Within LAK on r²SCAN geometries, an O atom (bonded to 3 In; 2.93 Å from the defect) at an O vacancy holding one H (charge -1; as H on metal; the missing O was bonded to 1 In, 1 Ga and 1 Zn; nearest metals Ga at 1.4 Å, In at 1.7 Å, Zn at 2.2 Å, Zn at 3.3 Å and In at 3.5 Å) in InGaZnO4 in the amorphous phase (remark: such values missed their lab check; a learned potential made the glass; metals trap two of the electrons, and in HSE06 such forms are almost never as stable as charge +1) is found to have a ¹⁷O quadrupolar coupling constant C_Q of 6.08 MHz.